First-principles data

compound & case & theory & remark & size of the quadrupole coupling C_Q of ¹¹⁵In (mean over 8 sites where that is In) [MHz] & size of the quadrupole coupling C_Q of ¹¹⁵In (lowest of 8 sites where that is In) [MHz] & size of the quadrupole coupling C_Q of ¹¹⁵In (highest of 8 sites where that is In) [MHz] & scatter (1σ) of the size of the quadrupole coupling C_Q of ¹¹⁵In (over 8 sites where that is In) [MHz] \\
\hline
amorphous oxide of In and Zn in the atomic ratio 1:1 & nearest metal to an H on metal at an O vacancy holding two H (charge 0) & r2SCAN & such values missed their lab check, which had only other elements; a learned potential made the glass; some sites aren't minima in HSE06; some sites include a lasting rearrangement of the glass & 249 & 102 & 396 & 91 \\